With PBEsol, we obtain for AuCuZnAl (space group P4mm) a product of resistivity and electron mean free path, averaged over directions of 10.70 10⁻¹⁶ Ω m², a (ρλ)_ab of 10.19 10⁻¹⁶ Ω m², a ρ0 × λ (∥ c) of 11.90 10⁻¹⁶ Ω m² and a VRH Poisson's ratio of 0.388.

With HSE06, we obtain for EuAgSeF (space group P4/nmm) (+3% uniaxial strain along [110], other dimensions held) (remark: without LO-TO splitting) a highest phonon wavenumber at q = 0 (without LO–TO splitting) of 266 cm⁻¹.